{"formula": "C dangling bond (backed by three C, a C on a Si site of the top layer) with added NH2 near the interface of SiO2 on the polar faces of 4H-SiC (model 4)", "case": "depth 1.1 Å in the 4H-SiC, SiO2 on Si-face (0001), interface 1", "xc": "HISS", "remark": "one site in one model; shallow levels aren't counted; a lower structure may be missing; the defect moves or rebonds away from this site; its depth differs with its charge", "stable charge with the Fermi level at the VBM of 4H-SiC [e]": 1, "stable charge with the Fermi level at the CBM of 4H-SiC [e]": 0.00}
{"formula": "interstitial H near the interface of Al2O3 on 4H-SiC(0001)", "case": "0.2 Å into the amorphous Al2O3 from interface 2, the C face, (000-1), of 4H-SiC against Al2O3, bonded to 1 C at charge +1, bonded to 1 C at charge -1", "xc": "DFT (r2SCAN)", "remark": "one site in one model; shallow levels aren't counted; includes a wider rearrangement of the stack", "stable charge with the Fermi level at the VBM of 4H-SiC [e]": 1, "stable charge with the Fermi level at the CBM of 4H-SiC [e]": -1}